Simulation summary

[r2SCAN] tetragonal BaCa3Mg2 intermetallic [P4/mmm, #123]: resistivity times mean free path along worst axis = 38.9 ×10⁻¹⁶ Ω m²
[r2SCAN] tetragonal platinum tin phosphide (Pt7SnP2) [I4/mmm, #139]: resistivity times mean free path along worst axis = 28.9 ×10⁻¹⁶ Ω m²